Computed values

* gaseous MgMe(OH)⁻, doublet, anion of: hydroxo(methyl)magnesium: ωB97X-D3(BJ) Mg-C distance 2.136 Å, Mg-O distance 1.873 Å, C-Mg-O angle 128 degrees
* gaseous MgCp(SH), name: (cyclopentadienyl)(sulfanyl)magnesium: ωB97X-D3(BJ) Mg-C distance (center to ligand) 2.300 Å, Mg-S distance 2.286 Å, Cp-Mg-S angle 179 degrees